Simulation summary

Nitrogen atoms inserted at random interstitial positions in Ir (Fm-3m) (mean over directions with stationary atoms, 12.0 defects for every 100 sites of the host lattice) was studied in LDA + Kubo-Greenwood on PBEsol geometries (remark: not checked against measurements), where its residual (zero-temperature) resistivity equals 46.2 μΩ-cm and its ratio of residual resistivity ρ0 to defect content equals 3.8 μΩ cm per % of sites.